First-principles data

- 4H-carborundum, Cd at the C position, Wyckoff 2b site, 4-fold coordinated by Si, mean neighbour distance 1.88 Å: G₀W₀@r2SCAN + r2SCAN relaxation energies (remark: an unsure finite-size correction; the host's gap may be too narrow; not converged with the cell's size; not checked against measurements) transition level (+4/+3) above E$_{v}$ 0.50 eV
- freestanding 2H-MoS$_{2}$ monolayer with one Mo vacancy: dielectric-dependent range-separated hybrid r2SCAN (remark: such values missed their lab check) double acceptor level (−1/−2) above E$_{v}$ 2.43 eV, double acceptor level (−1/−2) below E$_{c}$ 0.32 eV, (-1/-2) transition level referenced to vacuum -4.22 eV
- freestanding 2H-phase WS$_{2}$ monolayer with one W atom replaced by S under 2% in-plane biaxial tension: hybrid DFT (HSE06) (remark: such values missed their lab check) acceptor level (0/−1) above E$_{v}$ 1.52 eV, acceptor level (0/−1) below E$_{c}$ 0.36 eV, (0/-1) transition level referenced to vacuum -4.51 eV
- HfO2 (space group Pca21), vacancy of O, on the O site with 4 Hf neighbours at a mean 2.18 Å, net spin 1 μB at charge +1 and 0 μB at charge 0, in a metastable form at charge +1: hybrid DFT (HSE06) donor level (+1/0) above E$_{v}$ 3.85 eV, donor level (+1/0) below E$_{c}$ 2.24 eV
- elemental silicon, substitutional H: DD-RSH-CAM (remark: not converged with the cell's size; this method missed its lab check) donor level (+1/0) above E$_{v}$ 0.27 eV, donor level (+1/0) below E$_{c}$ 0.81 eV [observed: Si (Fd-3m): defect level below the conduction band 0.2 eV (for H, donor (0/+), isolated atomic hydrogen), defect level below the conduction band 26 meV, or 0.026 eV (for H, shallow donor, proton-bombarded, annealed at about 300 C, attributed to atomic hydrogen)]
- CN on Se's site in free-standing monolayer 2H-WSe2: r2SCAN+rVV10 (remark: such values missed their lab check) donor level (+1/0) above E$_{v}$ 0.61 eV, donor level (+1/0) below E$_{c}$ 1.09 eV, (+1/0) transition level referenced to vacuum -4.73 eV, acceptor level (0/−1) above E$_{v}$ 1.53 eV, acceptor level (0/−1) below E$_{c}$ 0.17 eV, (0/-1) transition level referenced to vacuum -3.82 eV
- IGZO (space group R3m, rhombohedral), Ge at the Zn position: DD-RSH-CAM + a hydrogenic model with r2SCAN's band mass (remark: the host's gap may be too wide) double donor level (+2/+1) above E$_{v}$ 4.36 eV, double donor level (+2/+1) below E$_{c}$ 0.11 eV, donor level (+1/0) above E$_{v}$ 4.44 eV, donor level (+1/0) below E$_{c}$ 0.03 eV
- α-trisilicon tetranitride, La at the Si position, Wyckoff position 6c, coordinated by 4 N at an average distance of 1.74 Å: r2SCAN with HSE06 band edges (remark: less sure for a partly filled d or f shell; a charge may not be stable; an unsure finite-size correction; the carriers may be the host's own; the host's gap may be too narrow; this method missed its lab check) triple donor level (+3/+2) above E$_{v}$ 0.20 eV, triple donor level (+3/+2) below E$_{c}$ 5.93 eV
- ferroelectric orthorhombic zirconium(IV) oxide, Si at the O position, at the 4a Wyckoff position with 3 Zr + 1 O neighbours, average distance 2.23 Å: r2SCAN with HSE06 band edges (remark: the host's gap may be too narrow) transition level (+4/+2) above E$_{v}$ 3.41 eV, transition level (+4/+2) below E$_{c}$ 2.09 eV, transition level (0/−2) above E$_{v}$ 4.45 eV, transition level (0/−2) below E$_{c}$ 1.05 eV
- α-aluminum(III) oxide (space group R-3c, rhombohedral), P at the O position: G₀W₀@r2SCAN + r2SCAN relaxation energies (remark: an unsure finite-size correction; the host's gap may be too narrow; not converged with the cell's size; not checked against measurements) transition level (+5/+4) above E$_{v}$ 2.87 eV, transition level (+4/+3) above E$_{v}$ 3.62 eV, transition level (+3/+1) above E$_{v}$ 4.12 eV